First-principles data

Formula & Symmetry & Case & Functional & Remark & Result \\
\hline
AgAu$_{3}$In & #15 & - & LDA & - & DOS within ~0.2 eV of E$_{F}$ 0.292 states/eV per atom \\
RhSn$_{2}$ & #225 & - & v2-sregTM & - & DOS within ~0.2 eV of E$_{F}$ 0.389 states/eV per atom; average Fermi velocity 8.260 10⁵ m/s \\
ordered Sn$_{0.5}$Ge$_{0.5}$Te$_{2}$ & - & sheet & PBEsol & doubtful & DOS within ~0.2 eV of E$_{F}$ 0.558 states/eV per atom \\
PuRu & Pm-3m & - & r2SCAN & doubtful & DOS within ~0.2 eV of E$_{F}$ 1.598 states/eV per atom; average Fermi velocity 2.211 10⁵ m/s; DOS spin polarization near E$_{F}$ 66.08 %; largest local spin magnetic moment μ$_{spin}$ 4.642 μ_B \\
Hf2Ge & I4/mcm & +1.6% biaxial strain in the (110) plane, other dimensions held & r2SCAN+SOC & doubtful & DOS within ~0.2 eV of E$_{F}$ 0.373 states/eV per atom \\
V$_{3}$SiO & #63 & - & HSE06 & - & DOS within ~0.2 eV of E$_{F}$ 0.376 states/eV per atom \\
MnCo$_{3}$Pd & #44 & - & PBEsol & doubtful & DOS within ~0.2 eV of E$_{F}$ 1.311 states/eV per atom; DOS spin polarization near E$_{F}$ -27.08 %; largest local spin magnetic moment μ$_{spin}$ 1.506 μ_B \\
TiAu$_{2}$Zn & #123 & on the lattice of TiAu2Al & PBEsol & - & DOS within ~0.2 eV of E$_{F}$ 0.675 states/eV per atom; average Fermi velocity 4.872 10⁵ m/s; DOS spin polarization near E$_{F}$ 14.20 %; largest local spin magnetic moment μ$_{spin}$ 0.661 μ_B \\